Simulation summary

tetragonal TaAs (space group I4_1md, no. 109) was studied in DFT (PBEsol), where its K_0 equals 191 GPa.